Simulation summary

| Formula | Space group | System | Theory | Remark | E_f [eV] |
|---|---|---|---|---|---|
| FeI2 | P-3m1 | neutral Fe vacancy, 24-atom cell, I-rich | PET-OMat-S (machine-learned potential) | doubtful: it includes the strain energy of another functional's geometry | -0.67 |
| CuInSe2 | P-4m2 | neutral Se vacancy, 32-atom cell, from the pure elements | LDA | doubtful: it includes the strain energy of another functional's geometry | 2.34 |